When MnVSe4 in P2/m is calculated with rVV10, the net spin moment is 0.69 μB/atom. We ran DFT-PBEsol on Mg2ZrIn in P4/mmm and found that its lowest optical phonon frequency at Γ (imaginary shown as negative) is 130.5 cm^-1, its e-ph resistivity at 300 K (I ∥ ab) is 16.33 μΩ cm, its c-axis resistivity due to electron-phonon scattering at 300 K is 17.96 μΩ cm, its total EPC strength λ is 0.187 and its electronic mean free path ℓ at 300 K is 11.80 nm. We ran DFT (r2SCAN) on L21 Cu2ZnAl in Fm-3m and found that its density ρ is 7.211 g/cm3, its average nearest-neighbour interatomic distance is 2.541 angstrom, its cell length a is 5.869 angstrom and its Cu-site bond length averaged over the 8 nearest neighbours is 2.541 angstrom. When HfNb₂WP₄ in Pmm2 is calculated with hybrid DFT (HSE06), the ΔE_f is -1.02 eV atom⁻¹. When PdAg₇ in Fm3̄m is calculated with DFT (r2SCAN), the lowest optical phonon frequency at Γ (imaginary shown as negative) is 72.73 cm^-1. We ran r2SCAN+SOC on ScZrP2 in I41/amd and found that its DOS within ~0.2 eV of E_F is 0.337 states/eV per atom. We ran PET-MAD-S 1.6 (machine-learned potential) on Zr₄N₃ in R3̄m and found that its lowest optical phonon frequency at Γ (imaginary shown as negative) is 96.37 cm^-1. When MgMoN2 in P63/mmc (-1% uniaxial strain along [0001]) is calculated with vdW-DF-C09, the strain energy per atom is 1.488 meV per atom and the σ_uniaxial (tensile > 0) is -4.958 GPa. We ran r2SCAN+rVV10 on YbNi₂Si₂ in I4/mmm (remark: doubtful: it includes the strain energy of another functional's geometry) and found that its ΔE_f is -0.79 eV atom⁻¹. When Li₂MgSnSe₄ in P2/m is calculated with PET-OMat-S (machine-learned potential), the ΔE_f is -0.90 eV atom⁻¹. We ran hybrid DFT (HSE06) on Mo₂O₃ (molybdenum(III) oxide) in R3̄c (+0.5% uniaxial deformation along [112̄0]) and found that its atomic volume is 10.3 Å^3/atom. We ran PET-OMat-S (machine-learned potential) on ScTiAl₄ in F4̄3m and found that its ΔE_f is -0.40 eV atom⁻¹.